Calculated properties

ScPd2Ga4 (R-3m), ε_[11-20] = -1%, uniaxial by HSE12s => average volume per atom 16.7 Å³ per atom
Pr3Sn (Pm-3m) by LDA+U => average volume per atom 30.4 Å³ per atom